[MACE-MPA-0 (machine-learned potential)] NbWGeSi₃ [Cm, no. 8], at 8 GPa: volume = 13.9 Å³/atom
[DFT (r2SCAN)] MoReS4, sheet, on the lattice of MoReSe4: work function = 4.59 eV